Calculated properties

We ran r²SCAN on Pd<sub>7</sub>Se<sub>4</sub> [No. 18] and found that its resistivity at 300 K is 93 μΩ cm.
We ran r2SCAN+rVV10 on Mg2CdSe3 [Cc] (remark: without LO-TO splitting) and found that its highest zone-center phonon frequency is 302 cm⁻¹.
When Y5Ru2 [C2/c] is calculated with r²SCAN, the root mean square Fermi speed is 0.21 ×10⁶ m/s, the coupling weighted logarithmic mean phonon energy is 11 meV, the coupling weighted root mean square phonon energy is 13 meV, the lambda times mean square phonon energy is 80 meV², the phonon energy below which half of lambda lies is 11 meV and the highest phonon energy is 24 meV.
When Ta2Co2GaSb [I-42d] is calculated with r²SCAN, the highest phonon frequency is 331 cm-1, the highest longitudinal phonon frequency at gamma is 331 cm-1, the mean phonon frequency is 194 cm-1, the Debye temperature of the mean phonon frequency is 372 K, the widest phonon gap is 0 cm-1 and the zero point energy is 36.0 meV/atom.